Calculations on α-PbO2-type SnO2 (Pbcn) with DFT (PBEsol) yield a highest Γ-point phonon frequency of the simulation cell of 713.0 cm-1.

With SevenNet-0 (machine-learned potential), we obtain for Fe₂PdZn (P4/mmm, no. 123) (remark: not the ground state) a highest Γ-point phonon frequency of the simulation cell of 210.1 cm-1.